DFT results

Task: estimate the HSE06 hybrid DFT result for S on Si's site next to interstitial Ni in diamond cubic Si (Fd-3m) (charge +1, spin 1/2, about C1 symmetry, nucleus: Si with 4 Si at 2.35 to 2.37 Å, 4.79 Å from the atom with the most spin) (remark: the isotropic part lacks core polarization).
Answer: smallest-magnitude principal value of the ²⁹Si hyperfine tensor -29.3 MHz, middle principal silicon-29 HFC value by magnitude -29.5 MHz and largest-magnitude principal component of A(²⁹Si) -36.9 MHz

Q: What does HSE06 hybrid DFT give for the complex formed by vanadium incorporated on the Si sublattice and Be incorporated on the Si sublattice in 4H-SiC (4H polytype, charge 0, spin 1/2, on the hexagonal site of Si and the quasi-cubic site of Si, about C1 symmetry, nucleus: Si with 4 C at 1.86 to 1.90 Å, 1.86 Å from the atom with the most spin, the 3rd highest in isotropic coupling's size of 3 such) (remark: the isotropic part lacks core polarization)?
A: The smallest-magnitude principal value of the ²⁹Si hyperfine tensor is 23.9 MHz, the middle principal silicon-29 HFC value by magnitude is 24.1 MHz and the largest-magnitude principal component of A(²⁹Si) is 25.5 MHz.